Relaxed structures from a DFT study of N on Si's site near the interface of pseudomorphic Si0.75Ge0.25 on Si(001)

They can include metastable forms and reference structures, such as a clean host or a free molecule. Learned potentials proposed many of the starting structures, and made any amorphous part.

A periodic cell (Ge30NSi209, charge -1), relaxed in r2SCAN:
240
Lattice="12.174 0 0 0 12.174 0 0 0 32.9198" pbc="T T T"
Si 7.905 0.62 0.696
Si 11.556 1.872 0.703
Si 3.031 3.052 0.721
Si 6.675 4.307 0.698
Ge 10.34 5.496 0.723
Si 1.825 6.706 0.726
Si 5.464 7.946 0.721
Ge 9.115 9.155 0.728
Ge 0.621 10.329 0.708
Si 4.259 11.586 0.731
Ge 0.001 0.048 2.106
Si 3.645 1.242 2.1
Ge 7.303 2.467 2.094
Si 10.965 3.657 2.115
Si 2.401 4.87 2.079
Si 6.1 6.129 2.07
Si 9.746 7.329 2.133
Si 1.227 8.505 2.131
Si 4.851 9.762 2.107
Si 8.46 11.004 2.101
Si 1.843 0.647 3.494
Si 5.46 1.832 3.476
Si 9.155 3.066 3.486
Si 0.594 4.3 3.48
Ge 4.241 5.525 3.457
Si 7.904 6.739 3.454
Si 11.572 7.919 3.495
Si 3.035 9.174 3.496
Si 6.662 10.384 3.485
Ge 10.287 11.602 3.514
Si 7.288 8.545 4.813
Si 10.954 9.74 4.839
Si 6.08 0.046 4.86
Si 9.708 1.289 4.908
Ge 1.185 2.469 4.912
Ge 4.861 3.658 4.899
Ge 8.521 4.908 4.874
Si 12.169 6.101 4.881
Si 3.607 7.349 4.864
Si 2.46 11.024 4.857
Si 7.879 0.7 6.241
Si 1.814 6.713 6.247
Ge 5.472 7.919 6.231
Ge 9.126 9.11 6.229
Ge 0.594 10.411 6.228
Si 4.258 11.685 6.237
Si 11.496 1.873 6.32
Si 3.021 3.088 6.311
Si 6.694 4.296 6.29
Si 10.367 5.497 6.278
Si 1.184 8.543 7.579
Ge 4.868 9.838 7.604
Ge 8.535 11.031 7.609
Si 12.158 0.063 7.665
Si 3.671 1.301 7.686
Si 7.29 2.492 7.662
Si 10.901 3.7 7.708
Si 2.427 4.911 7.655
Si 6.069 6.09 7.663
Si 9.705 7.272 7.652
Si 1.824 0.667 9.007
Si 0.6 4.296 9.019
Si 4.245 5.504 9.035
Si 7.884 6.705 9.023
Ge 11.55 7.941 9.017
Ge 2.977 9.194 8.978
Si 6.703 10.431 8.981
Si 10.359 11.608 9.046
Si 5.491 1.976 9.08
Si 9.048 3.112 9.102
Ge 6.104 0.078 10.386
Si 9.713 1.248 10.394
Si 1.249 2.484 10.375
Si 0.04 6.104 10.404
Ge 3.681 7.372 10.399
Ge 7.241 8.586 10.354
Si 10.922 9.774 10.43
Si 2.365 11.015 10.376
Si 4.913 3.797 10.532
Si 8.373 4.938 10.511
Ge 10.33 5.521 11.74
Si 7.935 0.654 11.806
Ge 11.593 1.809 11.757
Si 3.054 3.071 11.767
Si 1.856 6.69 11.778
Si 5.554 7.745 11.789
Si 9.081 9.152 11.763
Si 0.597 10.338 11.767
Ge 4.218 11.581 11.761
Si 6.616 4.497 12.126
Si 3.631 1.246 13.146
Si 2.633 4.922 13.143
Si 9.512 7.271 13.127
Si 1.185 8.494 13.119
Ge 4.873 9.641 13.078
Si 7.339 2.49 13.155
Ge 11.022 3.684 13.189
Si 8.502 10.963 13.152
Si 0.01 12.129 13.16
N 6.286 5.473 13.652
Si 4.64 5.412 14.422
Si 7.638 6.427 14.411
Si 1.846 0.552 14.504
Ge 5.51 1.782 14.539
Si 0.773 4.282 14.501
Ge 11.445 7.886 14.474
Si 3.028 9.062 14.501
Si 6.688 10.289 14.508
Si 10.348 11.522 14.503
Si 9.15 3.043 14.55
Si 3.773 7.223 15.783
Si 7.254 8.385 15.781
Ge 9.741 1.179 15.906
Ge 1.255 2.403 15.897
Si 4.909 3.63 15.927
Si 8.522 4.839 15.906
Ge 0.033 6.053 15.898
Si 10.931 9.725 15.896
Si 2.445 10.895 15.867
Si 6.089 12.082 15.905
Si 1.936 6.657 17.207
Si 5.487 7.89 17.248
Si 9.09 9.036 17.185
Si 0.613 10.313 17.235
Si 7.886 0.547 17.28
Si 11.581 1.799 17.293
Si 3.094 3.023 17.287
Si 6.726 4.211 17.289
Si 10.347 5.433 17.269
Si 4.253 11.516 17.255
Si 3.672 1.177 18.626
Si 7.313 2.383 18.647
Si 10.959 3.619 18.64
Si 2.458 4.847 18.625
Si 6.101 6.059 18.618
Si 9.749 7.271 18.607
Si 1.268 8.481 18.578
Si 4.874 9.703 18.624
Si 8.508 10.872 18.591
Si 0.017 12.131 18.622
Si 11.597 7.88 19.946
Si 1.838 0.579 19.985
Si 5.485 1.788 20.003
Si 9.138 3.001 20.001
Si 0.621 4.243 19.982
Si 4.279 5.456 19.991
Si 7.924 6.67 19.982
Si 3.052 9.104 19.986
Si 6.698 10.31 19.988
Si 10.345 11.509 19.955
Si 9.747 1.165 21.34
Si 1.226 2.411 21.342
Si 8.527 4.841 21.348
Si 0.008 6.068 21.34
Si 10.978 9.701 21.327
Si 4.877 3.626 21.353
Si 3.66 7.281 21.352
Si 7.313 8.491 21.352
Si 2.446 10.931 21.351
Si 6.098 12.138 21.357
Si 7.923 0.58 22.715
Si 11.571 1.798 22.702
Si 3.047 3.025 22.712
Si 6.702 4.239 22.715
Si 10.354 5.46 22.705
Si 1.83 6.678 22.711
Si 5.485 7.892 22.716
Si 9.147 9.106 22.702
Si 0.614 10.328 22.707
Si 4.269 11.541 22.717
Si 3.658 1.2 24.075
Si 7.313 2.413 24.074
Si 10.96 3.63 24.066
Si 2.436 4.853 24.075
Si 6.091 6.067 24.078
Si 9.746 7.285 24.073
Si 1.221 8.506 24.075
Si 4.877 9.719 24.08
Si 8.535 10.932 24.075
Si 0.007 12.155 24.074
Si 1.829 0.599 25.439
Si 5.482 1.813 25.437
Si 9.135 3.031 25.437
Si 0.608 4.249 25.436
Si 4.261 5.466 25.438
Si 7.918 6.683 25.439
Si 11.567 7.902 25.439
Si 3.045 9.12 25.439
Si 6.703 10.333 25.439
Si 10.354 11.555 25.441
Si 9.743 1.21 26.806
Si 1.219 2.428 26.803
Si 4.872 3.642 26.8
Si 8.523 4.857 26.803
Si 0 6.077 26.803
Si 3.652 7.295 26.8
Si 7.309 8.511 26.804
Si 10.96 9.731 26.805
Si 2.438 10.95 26.802
Si 6.09 12.163 26.801
Si 7.91 0.607 28.167
Si 11.568 1.829 28.171
Si 3.045 3.043 28.166
Si 6.692 4.257 28.167
Si 10.345 5.474 28.167
Si 1.826 6.696 28.165
Si 5.478 7.908 28.162
Si 9.131 9.131 28.169
Si 0.612 10.348 28.166
Si 4.261 11.564 28.168
Si 0.004 0.002 29.53
Si 3.651 1.221 29.533
Si 7.298 2.433 29.534
Si 10.956 3.655 29.539
Si 2.436 4.874 29.529
Si 6.079 6.085 29.529
Si 9.734 7.303 29.528
Si 1.221 8.526 29.53
Si 4.871 9.736 29.525
Si 8.52 10.961 29.534
Si 1.825 0.617 30.899
Si 5.469 1.836 30.905
Si 9.121 3.048 30.896
Si 0.613 4.275 30.897
Si 4.253 5.489 30.903
Si 7.9 6.706 30.888
Si 11.561 7.918 30.884
Si 3.05 9.134 30.895
Si 6.687 10.359 30.895
Si 10.349 11.581 30.891
Si 8.493 4.878 32.245
Si 10.95 9.747 32.232
Si 6.077 0.009 32.267
Si 9.737 1.229 32.267
Si 1.216 2.448 32.262
Si 4.853 3.665 32.271
Si 0.018 6.112 32.255
Si 3.647 7.316 32.277
Si 7.272 8.527 32.252
Si 2.468 10.971 32.252

A periodic cell (Ge30NSi209, charge -1), relaxed in r2SCAN:
240
Lattice="12.174 0 0 0 12.174 0 0 0 32.9198" pbc="T T T"
Si 7.917 0.595 0.703
Si 11.565 1.85 0.709
Si 3.039 3.028 0.726
Si 6.682 4.282 0.704
Ge 10.344 5.47 0.731
Si 1.829 6.682 0.723
Si 5.47 7.923 0.72
Ge 9.122 9.133 0.729
Ge 0.628 10.307 0.706
Si 4.27 11.563 0.728
Ge 0.015 0.022 2.109
Si 3.661 1.211 2.1
Ge 7.311 2.438 2.102
Si 10.968 3.626 2.127
Si 2.407 4.847 2.078
Si 6.107 6.105 2.071
Si 9.753 7.306 2.137
Si 1.232 8.478 2.126
Si 4.859 9.737 2.105
Si 8.477 10.976 2.11
Si 1.866 0.606 3.493
Si 5.471 1.793 3.486
Si 9.162 3.019 3.504
Si 0.604 4.271 3.481
Ge 4.25 5.494 3.457
Si 7.913 6.705 3.456
Si 11.583 7.891 3.498
Si 3.042 9.136 3.488
Si 6.672 10.35 3.484
Ge 10.312 11.562 3.526
Si 7.299 8.511 4.813
Si 9.716 1.232 4.931
Ge 1.207 2.431 4.896
Ge 4.869 3.624 4.899
Ge 8.531 4.873 4.877
Si 0.007 6.074 4.88
Si 3.617 7.317 4.863
Si 10.984 9.704 4.863
Si 2.473 10.973 4.858
Si 6.089 12.172 4.87
Si 1.828 6.679 6.248
Ge 5.484 7.88 6.232
Ge 9.138 9.075 6.228
Si 4.266 11.617 6.242
Si 7.883 0.623 6.27
Si 11.53 1.825 6.304
Si 3.031 3.046 6.308
Si 6.705 4.25 6.29
Si 10.382 5.461 6.274
Ge 0.635 10.357 6.265
Si 2.43 4.875 7.646
Si 9.725 7.244 7.643
Si 1.239 8.485 7.63
Ge 4.888 9.779 7.635
Si 0.002 0.024 7.672
Si 3.668 1.237 7.66
Si 7.301 2.437 7.654
Si 10.941 3.651 7.673
Si 6.082 6.05 7.657
Ge 8.525 10.945 7.666
Si 1.842 0.621 9.017
Si 5.487 1.88 9.039
Si 9.099 3.053 9.046
Si 0.611 4.261 9.017
Si 4.26 5.433 9.019
Si 7.911 6.648 9.006
Ge 11.562 7.913 9.02
Ge 3.05 9.108 9.067
Si 6.696 10.31 9.074
Si 10.37 11.578 9.051
Ge 6.118 0.023 10.399
Si 9.724 1.226 10.389
Si 1.264 2.452 10.377
Si 8.425 4.86 10.425
Si 0.025 6.071 10.399
Si 10.946 9.758 10.427
Si 2.391 10.969 10.398
Si 4.916 3.691 10.457
Ge 3.73 7.225 10.504
Ge 7.272 8.433 10.474
Ge 10.304 5.529 11.735
Si 7.924 0.701 11.804
Ge 11.592 1.81 11.756
Si 3.07 3.043 11.764
Si 1.815 6.652 11.8
Si 9.119 9.176 11.788
Si 0.606 10.332 11.779
Ge 4.249 11.508 11.787
Si 6.614 4.509 11.904
Si 5.587 7.591 12.002
Si 3.638 1.212 13.149
Si 7.3 2.578 13.115
Si 9.559 7.314 13.143
Si 1.201 8.497 13.127
Ge 10.994 3.694 13.177
Si 2.579 4.891 13.156
N 6.082 6.099 13.183
Ge 4.902 9.587 13.187
Si 8.503 11.008 13.152
Si 0.009 12.136 13.161
Si 4.523 5.589 14.358
Si 7.627 6.637 14.352
Si 1.836 0.574 14.508
Ge 5.497 1.851 14.521
Si 9.106 3.098 14.526
Si 0.727 4.285 14.505
Ge 11.471 7.919 14.49
Si 2.998 9.088 14.548
Si 6.715 10.354 14.549
Si 10.342 11.561 14.508
Si 4.906 3.761 15.831
Si 8.444 4.939 15.815
Si 3.703 7.259 15.833
Si 7.282 8.467 15.824
Ge 9.716 1.235 15.891
Ge 1.242 2.428 15.897
Ge 0.018 6.074 15.904
Si 10.926 9.764 15.903
Si 2.428 10.937 15.887
Si 6.082 12.16 15.907
Si 3.105 3.099 17.23
Si 6.702 4.273 17.247
Si 10.285 5.487 17.22
Si 1.888 6.696 17.25
Si 5.473 7.933 17.235
Si 9.098 9.1 17.223
Si 7.881 0.596 17.285
Si 11.559 1.839 17.288
Si 0.596 10.355 17.251
Si 4.249 11.565 17.253
Si 12.17 0.003 18.625
Si 3.669 1.246 18.597
Si 7.295 2.444 18.621
Si 10.921 3.673 18.609
Si 2.444 4.876 18.625
Si 6.085 6.103 18.607
Si 9.735 7.306 18.609
Si 1.234 8.526 18.603
Si 4.864 9.744 18.619
Si 8.504 10.931 18.613
Si 1.834 0.63 19.965
Si 5.477 1.833 19.988
Si 9.12 3.043 19.988
Si 0.594 4.274 19.964
Si 4.268 5.489 19.985
Si 7.909 6.702 19.978
Si 11.573 7.913 19.963
Si 3.041 9.142 19.983
Si 6.687 10.346 19.988
Si 10.336 11.555 19.973
Si 6.087 0.003 21.346
Si 9.733 1.211 21.34
Si 1.207 2.447 21.333
Si 4.868 3.66 21.349
Si 8.515 4.874 21.345
Si -0.001 6.094 21.34
Si 3.652 7.313 21.346
Si 10.957 9.735 21.337
Si 2.437 10.974 21.337
Si 7.301 8.522 21.35
Si 7.912 0.607 22.711
Si 11.561 1.826 22.703
Si 3.034 3.053 22.703
Si 6.694 4.263 22.714
Si 10.346 5.482 22.704
Si 1.825 6.701 22.707
Si 5.476 7.916 22.714
Si 9.132 9.13 22.708
Si 0.609 10.356 22.7
Si 4.259 11.572 22.708
Si 12.171 0.003 24.07
Si 3.646 1.225 24.069
Si 7.304 2.434 24.074
Si 10.954 3.653 24.068
Si 2.43 4.874 24.073
Si 6.084 6.089 24.077
Si 9.739 7.304 24.073
Si 1.217 8.529 24.068
Si 4.868 9.745 24.074
Si 8.522 10.956 24.075
Si 1.823 0.613 25.435
Si 5.474 1.828 25.435
Si 9.13 3.043 25.437
Si 0.605 4.263 25.436
Si 4.258 5.479 25.438
Si 7.913 6.695 25.439
Si 11.565 7.916 25.435
Si 3.042 9.135 25.436
Si 6.695 10.348 25.438
Si 10.348 11.567 25.439
Si 6.083 0.001 26.801
Si 9.739 1.219 26.805
Si 1.216 2.438 26.802
Si 4.868 3.652 26.801
Si 8.519 4.867 26.803
Si 12.171 6.089 26.803
Si 3.649 7.307 26.799
Si 7.305 8.521 26.802
Si 10.957 9.74 26.802
Si 2.433 10.961 26.8
Si 7.909 0.609 28.165
Si 11.566 1.829 28.17
Si 3.044 3.044 28.167
Si 6.692 4.257 28.168
Si 10.345 5.475 28.167
Si 1.826 6.698 28.165
Si 5.478 7.91 28.161
Si 9.13 9.132 28.167
Si 0.61 10.349 28.166
Si 4.258 11.566 28.168
Si 0.004 0.001 29.53
Si 3.652 1.22 29.535
Si 7.299 2.431 29.535
Si 10.957 3.653 29.54
Si 2.436 4.872 29.53
Si 6.079 6.083 29.53
Si 9.733 7.301 29.527
Si 1.22 8.524 29.531
Si 4.871 9.735 29.524
Si 8.521 10.959 29.532
Si 1.828 0.608 30.9
Si 5.475 1.825 30.907
Si 9.125 3.038 30.899
Si 0.616 4.262 30.898
Si 4.256 5.478 30.904
Si 7.903 6.695 30.89
Si 11.563 7.906 30.885
Si 3.053 9.124 30.895
Si 6.692 10.348 30.893
Si 10.351 11.572 30.891
Si 8.496 4.864 32.249
Si 10.953 9.734 32.232
Si 9.744 1.216 32.27
Si 1.22 2.435 32.266
Si 4.857 3.651 32.274
Si 0.018 6.094 32.257
Si 3.649 7.302 32.276
Si 7.276 8.514 32.252
Si 2.472 10.959 32.251
Si 6.088 12.168 32.269

A periodic cell (Ge30NSi209, net moment 1 μB), relaxed in r2SCAN:
240
Lattice="12.174 0 0 0 12.174 0 0 0 32.9198" pbc="T T T"
Si 7.904 0.594 0.699
Si 11.553 1.848 0.705
Si 3.027 3.027 0.723
Si 6.67 4.281 0.701
Ge 10.331 5.466 0.728
Si 1.818 6.68 0.721
Si 5.459 7.924 0.717
Ge 9.109 9.132 0.724
Ge 0.616 10.305 0.702
Si 4.255 11.564 0.728
Ge 12.169 0.018 2.103
Si 3.638 1.21 2.102
Ge 7.292 2.435 2.098
Si 10.946 3.619 2.124
Si 2.389 4.843 2.075
Si 6.088 6.103 2.066
Si 9.731 7.302 2.129
Si 1.213 8.475 2.122
Si 4.841 9.736 2.1
Si 8.458 10.973 2.103
Si 1.837 0.604 3.492
Si 5.451 1.789 3.48
Si 9.139 3.011 3.503
Si 0.581 4.266 3.474
Ge 4.23 5.491 3.452
Si 7.891 6.702 3.451
Si 11.557 7.888 3.488
Si 3.022 9.133 3.481
Si 6.653 10.349 3.478
Ge 10.29 11.561 3.516
Si 7.272 8.508 4.805
Si 10.951 9.7 4.847
Si 2.446 10.967 4.849
Si 9.687 1.221 4.931
Ge 1.165 2.427 4.896
Ge 4.842 3.618 4.891
Ge 8.504 4.866 4.869
Si 12.148 6.068 4.867
Si 3.59 7.314 4.854
Si 6.068 12.169 4.866
Si 1.791 6.676 6.229
Ge 5.457 7.874 6.222
Ge 9.108 9.073 6.219
Ge 0.596 10.356 6.243
Si 4.244 11.605 6.23
Si 7.857 0.61 6.277
Si 11.486 1.827 6.316
Si 2.998 3.035 6.292
Si 6.678 4.241 6.281
Si 10.351 5.456 6.267
Si 3.628 1.22 7.64
Si 2.38 4.863 7.618
Si 6.046 6.04 7.642
Si 9.694 7.242 7.627
Si 1.188 8.484 7.601
Ge 4.865 9.77 7.629
Si 12.14 0.013 7.662
Si 7.271 2.431 7.651
Si 10.884 3.658 7.691
Ge 8.492 10.926 7.676
Si 1.809 0.605 9.003
Si 5.45 1.84 9.008
Si 0.572 4.257 9.011
Si 4.208 5.42 8.978
Si 7.878 6.646 8.985
Ge 11.522 7.915 9.008
Ge 2.993 9.118 9.019
Si 10.338 11.576 9.048
Si 9.034 3.069 9.083
Si 6.666 10.28 9.094
Ge 6.097 0.01 10.399
Si 9.691 1.226 10.387
Si 1.213 2.43 10.354
Si 4.823 3.643 10.392
Si 12.145 6.07 10.383
Ge 3.636 7.228 10.42
Si 10.919 9.758 10.423
Si 2.367 10.959 10.387
Si 8.349 4.905 10.467
Ge 7.246 8.385 10.499
Si 3.014 2.994 11.741
Ge 10.27 5.531 11.749
Si 7.895 0.724 11.804
Ge 11.56 1.798 11.751
Si 1.768 6.642 11.774
Si 9.099 9.184 11.798
Si 0.588 10.327 11.774
Ge 4.241 11.461 11.779
Si 6.437 4.509 11.892
Si 5.464 7.497 11.937
N 5.643 5.896 12.805
Si 3.63 1.177 13.136
Si 7.257 2.608 13.136
Si 2.467 4.839 13.11
Si 1.253 8.51 13.117
Ge 10.958 3.681 13.171
Si 9.709 7.375 13.159
Ge 4.932 9.537 13.191
Si 8.504 11.032 13.154
Si 0.005 12.135 13.159
Si 4.466 5.526 14.179
Si 1.834 0.567 14.507
Ge 5.481 1.817 14.519
Si 9.092 3.105 14.531
Si 0.67 4.265 14.509
Ge 11.579 7.957 14.52
Si 3.03 9.101 14.546
Si 6.74 10.345 14.548
Si 10.35 11.569 14.514
Si 8.035 6.769 14.645
Si 4.945 3.772 15.777
Si 3.781 7.249 15.762
Ge 9.728 1.244 15.894
Ge 1.254 2.426 15.896
Si 8.564 4.905 15.929
Ge 0.056 6.077 15.916
Si 7.361 8.565 15.941
Si 10.964 9.788 15.919
Si 2.45 10.944 15.889
Si 6.099 12.147 15.91
Si 3.135 3.122 17.203
Si 6.72 4.29 17.245
Si 1.962 6.682 17.216
Si 5.508 7.925 17.234
Si 7.898 0.601 17.288
Si 11.58 1.841 17.295
Si 10.381 5.477 17.305
Si 9.176 9.158 17.304
Si 0.633 10.365 17.264
Si 4.269 11.566 17.256
Si 0.025 0.011 18.637
Si 3.699 1.264 18.579
Si 7.313 2.454 18.617
Si 2.484 4.879 18.624
Si 6.114 6.108 18.617
Si 9.776 7.315 18.643
Si 1.285 8.516 18.581
Si 4.886 9.741 18.615
Si 10.985 3.657 18.66
Si 8.546 10.974 18.659
Si 1.867 0.648 19.962
Si 5.5 1.84 19.987
Si 9.143 3.049 19.993
Si 0.651 4.274 19.992
Si 4.297 5.493 19.993
Si 7.937 6.708 19.99
Si 11.627 7.913 19.969
Si 3.07 9.143 19.985
Si 6.71 10.348 19.991
Si 10.378 11.58 20.006
Si 6.104 0.007 21.348
Si 10.995 9.739 21.341
Si 2.463 10.983 21.332
Si 9.757 1.229 21.362
Si 1.247 2.447 21.353
Si 4.893 3.663 21.356
Si 8.538 4.878 21.353
Si 0.033 6.096 21.352
Si 3.674 7.316 21.353
Si 7.323 8.527 21.357
Si 7.929 0.611 22.715
Si 11.588 1.841 22.714
Si 3.066 3.055 22.72
Si 6.716 4.266 22.72
Si 10.371 5.486 22.709
Si 1.851 6.707 22.719
Si 5.497 7.92 22.719
Si 9.16 9.133 22.706
Si 0.637 10.367 22.704
Si 4.279 11.576 22.712
Si 0.015 0.01 24.075
Si 3.667 1.225 24.079
Si 7.319 2.436 24.08
Si 10.973 3.662 24.079
Si 2.45 4.878 24.083
Si 6.101 6.091 24.082
Si 9.756 7.308 24.076
Si 1.236 8.537 24.073
Si 4.883 9.747 24.077
Si 8.541 10.957 24.074
Si 1.837 0.617 25.441
Si 5.491 1.829 25.443
Si 9.144 3.046 25.44
Si 0.622 4.27 25.444
Si 4.274 5.483 25.445
Si 7.929 6.698 25.441
Si 11.58 7.923 25.437
Si 3.057 9.14 25.441
Si 6.71 10.35 25.438
Si 10.362 11.572 25.44
Si 6.094 0 26.804
Si 9.747 1.221 26.807
Si 1.224 2.442 26.807
Si 4.877 3.653 26.806
Si 8.527 4.868 26.805
Si 0.007 6.095 26.806
Si 3.658 7.309 26.803
Si 7.313 8.523 26.803
Si 10.964 9.744 26.805
Si 2.441 10.963 26.804
Si 7.915 0.61 28.168
Si 11.572 1.832 28.172
Si 3.05 3.047 28.17
Si 6.698 4.259 28.17
Si 10.351 5.478 28.167
Si 1.833 6.702 28.168
Si 5.484 7.912 28.163
Si 9.135 9.134 28.168
Si 0.615 10.351 28.167
Si 4.265 11.568 28.169
Si 0.004 0.001 29.531
Si 3.652 1.22 29.536
Si 7.299 2.431 29.535
Si 10.956 3.654 29.539
Si 2.436 4.873 29.531
Si 6.078 6.084 29.53
Si 9.732 7.301 29.527
Si 1.219 8.525 29.533
Si 4.871 9.735 29.525
Si 8.519 10.959 29.534
Si 1.825 0.608 30.899
Si 5.472 1.826 30.907
Si 9.122 3.038 30.897
Si 0.613 4.263 30.898
Si 4.253 5.479 30.904
Si 7.9 6.695 30.889
Si 11.559 7.905 30.884
Si 3.05 9.125 30.895
Si 6.687 10.35 30.893
Si 10.348 11.571 30.891
Si 8.486 4.862 32.246
Si 7.266 8.513 32.249
Si 10.943 9.732 32.229
Si 2.463 10.957 32.25
Si 9.734 1.214 32.267
Si 1.211 2.434 32.264
Si 4.848 3.649 32.273
Si 0.008 6.092 32.256
Si 3.64 7.301 32.275
Si 6.076 12.169 32.269
